Simulation summary

According to HSE06 hybrid DFT, a slab cut parallel to the (100) plane of As1 Pd1 Rh1 (thickness t ≈ 8 Å (ordered-cell indices), Co substitution at the outermost Rh sites) has a theoretical band gap of 0.00 eV.
At the HISS level, the perovskite LuGaO3 (1 0 0) surface (8.3 Å slab) shows a theoretical band gap of 4.85 eV.
At the HSEsol level, the (10-10) surface of UHg2 [P6/mmm] (8.8 Å film) shows a theoretical band gap of 0.00 eV.
According to mBEEF, the Pt1 Rh2 (1 0 0) surface [I4/mmm] (6.8 Å slab) has a theoretical band gap of 0.00 eV.
At the GW (G₀W₀@HSE06) level, Al2 Mg1 S1 Se3 [Cm] shows a theoretical band gap of 3.94 eV.
According to HSE06 hybrid DFT, Ca2 Mn2 O8 V1 [C2] has a theoretical band gap of 2.60 eV.
At the HSE06 hybrid DFT level, ordered K2CuAs0.5Sb0.5 [Amm2] shows a theoretical band gap of 1.73 eV.
According to MVS, Cu1 Lu1 Se3 Sr1 [Cmcm] has a theoretical band gap of 1.51 eV.
According to HSE06@PBE, Na2BrCl [P4/mmm] has a theoretical band gap of 5.78 eV.
According to r2SCAN meta-GGA, D03 Fe3Co [Fm-3m] has a theoretical band gap of 0.00 eV.
According to HSE06 hybrid DFT, a (110) film of La2Sc (about 10 Å thick, with Y for the outermost La) has a theoretical band gap of 0.00 eV.
According to HSE06 hybrid DFT, a slab cut parallel to the (110) plane of yttrium disilicide (slab thickness of about 8 Å) has a theoretical band gap of 0.00 eV.
At the HSE06 hybrid DFT level, Cs2 Pt1 Te2 [C2/m] shows a theoretical band gap of 1.80 eV.
At the GAM level, the Ba1 In2 Y1 (1 1 0) surface [P4/mmm] (13.8 Å slab) shows a theoretical band gap of 0.00 eV.
At the N12-SX level, the (100) surface of KLi2F3 [I4/mmm] (5.6 Å film) shows a theoretical band gap of 7.47 eV.
At the HISS level, the Ag1 Ba4 In1 (1 0 1) surface [P4/mmm] (7.9 Å slab) shows a theoretical band gap of 0.00 eV.